Calculated properties

When Al3In4N7 in I-4m2 is calculated with PBEsol, the energy of formation is -0.56 eV/atom. When AgRh4La2Sb3 in P-4m2 is calculated with HSE06 (remark: doubtful: the average over energy may be far from the value at the Fermi level itself, and can even change the other way), the density of states within about 0.4 eV of the Fermi level is 0.418 states/eV per atom. We ran r²SCAN+SOC on Sr_La^0 in LaCa4Sr2 in P3m1 (28 atoms per supercell) and found that its density of states within about 0.4 eV of the Fermi level is 1.324 states/eV per atom. We ran r2SCAN on MnPd4Pt in C2/m (remark: not the ground state) and found that its energy of formation is -0.29 eV/atom. We ran HSE06 on In2IrLa(001) in Cmcm (d_slab = 12.2 Å) and found that its work function is 3.79 eV. We ran r²SCAN+D3(BJ)+SOC on AgY5(110) in P4/mmm (d_slab = 7.5 Å) and found that its calculated band gap is 0.00 eV. When Vac_Ba^0 in La2MgBaO5 in Immm (45 atoms per supercell) is calculated with HSE06, the calculated widest gap near the Fermi level is 3.938 eV, the net spin moment of the cell is 2 μB and the largest spin moment on one atom is 0.160 μB. When Ru7Mo(11-20) in P-6m2 (d_slab = 4.1 Å) is calculated with PBEsol, the density of states within about 0.2 eV of the Fermi level is 1.210 states/eV per atom. When CsCl2(010) in C2/m (d_slab = 9.4 Å) is calculated with HLE16, the calculated band gap is 1.69 eV. We ran PBEsol+D3(BJ) on the (10-10) surface of NaSrBi in P-62m (21.6 Å film) (remark: doubtful: it includes the strain energy of another functional's geometry) and found that its surface energy is 0.85 J/m2. When ordered In0.5Ga0.5Sb(010) in Pmc21 (d_slab = 7.7 Å) is calculated with r2SCAN, the surface energy is 0.41 J/m2. We ran HSE06 on La6GeSe5(010) in C2/m (d_slab = 19.3 Å) and found that its density of states within about 0.2 eV of the Fermi level is 0.411 states/eV per atom. When the (001) surface of BaH4O2Br2 in C2/c (15.2 Å film) is calculated with r²SCAN+D3(BJ)-ATM, the electron affinity is 1.58 eV. We ran BEEF-vdW on AgPt6Zr in P4/mmm and found that its density of states within about 0.4 eV of the Fermi level is 0.825 states/eV per atom, its shear modulus (Hill average) is 68.48 GPa, its Young's modulus (Hill average) is 182.9 GPa, its elastic constant C11 is 251.0 GPa, its elastic constant C12 is 156.7 GPa and its elastic constant C13 is 150.2 GPa. When ordered Sc0.5In0.25Al0.25N in P4mm is calculated with r²SCAN+D3(BJ), the calculated band gap is 0.55 eV. We ran r2SCAN on Vac_Mo^0 in Mo2MgSi2 in P4/mbm (30 atoms per supercell) and found that its mean outward shift of the defect site's first shell of neighbours is -0.092 Å and its largest shift of a host atom is 0.129 Å. When Vac_F^0 in PdRb2F2Cl2 in Pmm2 (28 atoms per supercell) is calculated with optPBE-vdW, the net spin moment of the cell is 0.999 μB and the largest spin moment on one atom is 0.582 μB. We ran PET-OMat-S (machine-learned potential) on the (11-20) surface of TlCdSbCl6 in P312 (3.4 Å film) and found that its surface energy is 0.13 J/m2. We ran rev-vdW-DF2 on NbZr3Se8 in R-3m and found that its volume is 24.9 Å³/atom. We ran r2SCAN on Zn2MgO3 in Cc and found that its lattice constant a is 5.576 Å, its lattice constant b is 9.649 Å and its lattice constant c is 5.587 Å. We ran r2SCAN on BeCdSnPbAs4 in C2 and found that its lattice constant a is 8.302 Å, its lattice constant b is 12.00 Å, its lattice constant c is 5.871 Å, its density is 5.997 g/cm³, its mean distance to the nearest neighbour is 2.434 Å and its mean distance from Sn to its 4 nearest neighbours is 2.651 Å. When Ga2PtZr(001) in Pnma (d_slab = 19.7 Å) is calculated with PBEsol, the density of states within about 0.2 eV of the Fermi level is 0.387 states/eV per atom. When Zr_W in MoPt2-type Pt2W (1/9 substitution) is calculated with r2SCAN, the density of states within about 0.4 eV of the Fermi level is 0.474 states/eV per atom. We ran HSE06 on Ge substituting for Al (site 1 of 4) in Ga4Al4N7P in Pm (1 in 8) (remark: doubtful: it includes the strain energy of another functional's geometry) and found that its substitution energy is 3.71 eV.